DFT results

compound & space group & case & theory & E$_{f}$ [eV] \\
\hline
Al$_{4}$Ta$_{2}$C$_{5}$ & C2/m, #12 & neutral Al vacancy (V$_{\mathrm{Al}}$) (4-fold site), relative to the pure elements, supercell of 33 atoms & GGA-PBEsol & 4.58 \\
GdAuCu$_{4}$ & F-43m, #216 & neutral C interstitial (C$_{\mathrm{i}}$), relative to the pure elements, supercell of 24 atoms & PET-OMat-S (machine-learned potential) & 2.39 \\